Crystal & Space group & Case & Functional & Result \\
\hline
K3RbLi4Te4 & I4mm & - & PET-OMat-S (machine-learned potential) & speed of sound (shear waves, polycrystal) 1.898 km s⁻¹; Debye temperature (elastic) 199.3 K \\
WTi5C4Si2 & P3m1 & Ga substituting for Si (next to 6 Ti), 1 in 8 & SevenNet-0 (machine-learned potential) & ΔE$_{sub}$ -0.10 eV \\